With optB86b-vdW, we obtain for the (100) surface of Ir$_2$Pt (I4/mmm, No. 139) (film thickness 9.6 Å) (remark: doubtful: it includes the strain energy of another functional's geometry) a surface energy per unit area of 2.99 J/m2. With r²SCAN+rVV10+SOC, we obtain for Ti$_\text{Zr}$ in Zr$_2$Pd$_9$Ge (P4/mmm, No. 123) (substitution level 1/4) a N(E) within ~0.4 eV of E$_F$ of 0.242 states/eV per atom. Calculations on CdGa4P4S (Cm) with DFT-PBEsol yield a V/N of 20.9 Å³/atom. Calculations on Ar$_\text{i}^{0}$ in CaMgCu (Pbcm, No. 57) (supercell of 24 atoms) with MS-PBEl yield a N(E) within ~0.4 eV of E$_F$ of 0.488 states/eV per atom. With DFT-HSE06, we obtain for v$_\text{Pd}^{0}$ in Ba$_2$Pd$_6$BSb (C2/m, No. 12) (supercell of 30 atoms) (remark: doubtful: the average over energy may be far from the value at the Fermi level itself, and can even change the other way) a N(E) within ~0.4 eV of E$_F$ of 0.376 states/eV per atom. With DFT-r2SCAN, we obtain for a neutral Se-on-Ni antisite (4-fold site) in PdNi5Se8 (I-4m2) (28-atom cell) a N(E) within ~0.4 eV of E$_F$ of 0.526 states/eV per atom. With SevenNet-l3i5 (machine-learned potential), we obtain for Ru$_3$Ir$_2$Ni (P3m1, No. 156) a C$_{44}$ of 67.31 GPa, a Hill-averaged Poisson ratio of 0.364, a v$_L$ (polycrystal) of 5.064 km/s, a transverse wave speed c$_T$ in a polycrystalline solid of 2.341 km/s and an elastic-constant Debye temperature T$_D$ of 325.7 K. With PBEsol+U, we obtain for Sc2CrF8 (C2/m) a magnetic moment of 0.36 Bohr magnetons per atom.